Calculated properties

compound, symmetry, method, result
Sn2Nb2O7 pyrochlore, -, r²SCAN+rVV10, formation energy from the elements -2.28 eV per atom
(071) orthorhombic Cr5B4 surface, "Immm, no. 71", r²SCAN, specific surface energy 2.94 J/m²
(100) orthorhombic Ru4Pt3 surface, "Pnma, no. 62", r²SCAN, F adsorption energy (r2SCAN) 0.94 eV
(210) orthorhombic TiBeSi surface, "Pnma, no. 62", r²SCAN, E_vac − EF 4.51 eV